First-principles data

At the HSE12s+SOC level, Mg2Cd2ZnS5(100) surface (Imm2) (4.0 Å thick film) shows a calculated minimum direct band gap of 3.636 eV.

According to HSE, Ba2IrO3(001) surface (Immm) (13.3 Å thick film) has a calculated electronic band gap of 0.0 eV.